According to rev-vdW-DF2, SrAg2SeTe in No. 156 has a calculated direct gap E_g,dir of 0.190 eV. According to DD-RSH-CAM, K2UO4 (potassium uranate) in No. 139 has a calculated direct gap E_g,dir of 6.450 eV. At the HSE level, calcium ferrite-type CaAl2O4 (8 GPa) shows a calculated direct gap E_g,dir of 6.797 eV and a m_h* (harmonic average over directions) of 1.271 m0. At the r2SCAN-L level, Ba2SiO4 (barium orthosilicate) in No. 11 ((100) in-plane biaxial strain of -3.6%) shows a calculated direct gap E_g,dir of 4.842 eV. When unstrained Al2Te3 (hexagonal, P63mc) is measured, the band gap is 2.2 eV. At the revPBE0 level, Al2Te3 (aluminum telluride) in No. 109 (uniaxial strain ε = +2.4% along [110]) shows a calculated direct gap E_g,dir of 3.248 eV. According to HSE06+D3(BJ), C13H10N4S5 in No. 5 (2 GPa) has a calculated direct gap E_g,dir of 0.979 eV. According to HSE, MgBe2Zn2S5 in No. 160 ((10-10) in-plane biaxial strain of -3%) has a calculated direct gap E_g,dir of 4.090 eV, an E(ε) − E(0) of 17.09 meV/atom and an avg. in-plane stress (+ = tension) of -4.934 GPa. According to TASK, Cs2PbCl2At2 in I4/mmm has a calculated direct gap E_g,dir of 3.639 eV. According to evGW@r2SCAN, nitronium nitrate (dinitrogen pentoxide) in No. 194 (2 GPa) has a calculated direct gap E_g,dir of 7.362 eV. At the B3LYP level, LaPtSbO6 in No. 149 ((10-10) in-plane biaxial strain of -0.8%) shows a calculated direct gap E_g,dir of 4.609 eV. According to CAM-B3LYP, Cd3Mg3S2Se4 in No. 156 (uniaxial strain ε = -2% along [11-20]) has a calculated direct gap E_g,dir of 4.808 eV. At the TASK level, CIF3 in Cmc21 shows a calculated direct gap E_g,dir of 4.517 eV. At the r²SCAN level, PbSnSe2 in No. 38 (uniaxial strain ε = +2% along [010]) shows a calculated direct gap E_g,dir of 0.834 eV. According to optPBE-vdW, C12H12N2O2 in No. 2 (3 GPa) has a calculated direct gap E_g,dir of 0.471 eV. According to HSE, Ba2TeSe2 in I4/mmm has a calculated direct gap E_g,dir of 2.375 eV and a median optical transition energy E_med of 4.984 eV. At the HSE12s level, C6H12N3OP in No. 160 (8 GPa) shows a calculated direct gap E_g,dir of 5.811 eV and a m_h* (harmonic average over directions) of 1.792 m0. At the HSE level, ordered Na0.25Li0.75AuBr2 in No. 166 shows a calculated direct gap E_g,dir of 4.031 eV. According to DD-r2SCANH, PbZrO3 (lead zirconate) in No. 38 (uniaxial strain ε = -0.75% along [001]) has a calculated direct gap E_g,dir of 4.543 eV. At the HSE06+D3(BJ) level, Au2N2C2SO in Pm shows a calculated direct gap E_g,dir of 3.008 eV and a m_h* (harmonic average over directions) of 0.907 m0. At the r2SCAN0 level, CSe2 in P42/mnm shows a calculated direct gap E_g,dir of 4.171 eV. According to AK13, Bi2Sb4SeTe8 in No. 156 (strained +4.5% in shear between [1-100] and [11-20]) has a calculated direct gap E_g,dir of 0.360 eV. According to HSE, ordered In0.25Ga0.75Sb0.25As0.75 in No. 156 has a calculated direct gap E_g,dir of 0.331 eV. According to HSE, CdI3 in No. 5 ((100) in-plane biaxial strain of +1.6%) has a calculated direct gap E_g,dir of 2.881 eV and a median optical transition energy E_med of 6.299 eV. According to r2SCAN+D3(BJ), Rb2KCu3P2 in R-3m has a calculated direct gap E_g,dir of 1.597 eV.